Simulation summary

Experimentally, CuBr (F-43m) has a band gap of 2.94 eV (298 K). When copper monobromide-IV in P4/nmm is calculated with HSE06+D3, the theoretical energy band gap is 2.44 eV.

As measured, GeS (Pnma) has a band gap of 1.65 eV (orthorhombic, direct). When α-germanium(II) sulfide is calculated with HSE06, the theoretical energy band gap is 1.76 eV.